First-principles data

Task: estimate the LDA result for Pb_Ga (site 1 of 2) in defect chalcopyrite manganese thiogallate (substitution level 1/10) (remark: doubtful: it includes the strain energy of another functional's geometry).
Answer: substitution energy 1.67 eV

Q: What does HSE06 give for a (110) slab of Pt4CuGa [C2/m] (10.8 Å thick)?
A: The calculated VBM–CBM gap is 0.00 eV.

Q: What does r2SCAN give for a (11-20) slab of Nb3WCN3 [P3m1] (5.9 Å thick)?
A: The mean nearest-neighbour distance is 2.097 angstrom, the distance between the top and bottom atomic planes of the slab is 4.332 angstrom and the shortest interatomic distance d_min is 2.007 angstrom.

Task: estimate the HISS result for Cs2InCrI3Cl3 [Fmm2] (remark: doubtful: it includes the strain energy of another functional's geometry).
Answer: energy relative to the composition-weighted average of Cs2InCrCl6 and Cs2InCrI6 in their Fm-3m forms 17.05 meV atom⁻¹

Task: estimate the r2SCAN result for Sr_Pt (q = 0) (4-fold site) in Sr2Pt3AuAs4 [P-4m2] (40-atom simulation cell).
Answer: average DOS within approximately ±0.4 eV of the Fermi level 0.314 states/eV per atom

Task: estimate the v2-sregTM result for a (100) slab of Hf3NbCN2 [Imm2] (11.1 Å thick).
Answer: calculated VBM–CBM gap 0.00 eV

Q: What does r2SCAN give for W substituting for Pd in MoSi2-type Ti2Pd [I4/mmm] (1 in 9) (remark: doubtful)?
A: The substitution energy is 1.55 eV.

Q: What does SOGGA11 give for V_Sc (q = 0) in Y2Sc2In3N7 [C2/m] (42-atom simulation cell) (remark: doubtful: the moment doesn't fit the electron count, so bands are partly filled on this k-mesh)?
A: The calculated max. energy gap near EF is 1.518 eV and the calculated E_LUMO − E_HOMO is 0.000 eV.

Q: What does PBEsol give for V_Si (q = 0) in AuSiAs [P1] (36-atom supercell, elemental reference states)?
A: The formation enthalpy is 2.51 eV.

Task: estimate the HSEsol result for PdTl2Br2Cl4 [I4/mmm].
Answer: calculated direct gap Eg,dir 1.534 eV

Task: estimate the AM05 result for Si_Ta (q = 0) (5-fold site) in Ta2VC2Si [I4mm] (30-atom supercell, elemental reference states) (remark: doubtful: it includes the strain energy of another functional's geometry).
Answer: formation enthalpy 3.35 eV

Task: estimate the LDA result for La_Ca in CaPtSiGe2 [I4mm] (20% La substitution).
Answer: average DOS within approximately ±0.4 eV of the Fermi level 0.323 states/eV per atom

Q: What does PBEsol give for CuSn2 [Fm-3m] (remark: doubtful)?
A: The average DOS within approximately ±0.2 eV of the Fermi level is 0.500 states/eV per atom and the average vF is 10.73 10⁵ m/s.

Task: estimate the r2SCAN result for Al substituting for Ge (site 2 of 3) in SnGe6Si [I-4] (1 in 24).
Answer: substitution energy 0.31 eV

Task: estimate the r2SCAN result for V_Ca (q = 0) (9-fold site) in Ca5Si2Bi [Fmmm] (32-atom simulation cell).
Answer: average DOS within approximately ±0.4 eV of the Fermi level 0.245 states/eV per atom

As measured, K2NaCuF6 (Fm-3m) has a = 8.203 Å (cubic elpasolite).
Task: estimate the PBEsol result for K2NaCuF6 [Fm-3m] (remark: not the ground state).
Answer: a 8.241 angstrom, volumetric mass density 3.308 g/cc, mean nearest-neighbour distance 2.140 angstrom and average distance between K and its 12 nearest neighbours 2.918 angstrom

Q: What does PBEsol give for Zr_Ca in CaMgLa2 [P4/mmm] (substitution level 1/8)?
A: The substitution energy is 0.83 eV.

Task: estimate the rev-vdW-DF2 result for Cd4S3Se [Pm].
Answer: calculated max. energy gap near EF 0.768 eV and calculated E_LUMO − E_HOMO 0.768 eV

Q: What does HSE06 give for Pd5AuIn6 [P2/m]?
A: The calculated VBM–CBM gap is 0.00 eV.

Task: estimate the rev-vdW-DF2 result for a neutral Hf vacancy (site 1 of 4) in Hf4S3Se3Te2 [P3m1] (36-atom cell, from the pure elements).
Answer: formation enthalpy 7.07 eV

Q: What does r2SCAN give for Co_Ni in LaPdNi3B [P6/mmm] (substitution level 1/18)?
A: The a is 5.159 angstrom, the c is 7.155 angstrom, the doped-site bond distance d_avg, averaged over the 2 nearest neighbours is 1.987 angstrom and the relative change in volume per atom is -0.162 %.

Task: estimate the HSE03 result for Pb2HfNbO6 [Fm-3m].
Answer: calculated VBM–CBM gap 0.00 eV

Q: What does v2-sregTM give for YMnFeGe2 [F222]?
A: The average DOS within approximately ±0.4 eV of the Fermi level is 0.521 states/eV per atom, the spin polarization ratio near the Fermi energy is -18.80 % and the maximum atom-resolved spin moment is 2.425 μ_B.

Task: estimate the optPBE-vdW result for a (010) slab of Ca2Zn3In [Cm] (9.1 Å thick) (remark: doubtful: it includes the strain energy of another functional's geometry).
Answer: surface energy 0.91 J/m^2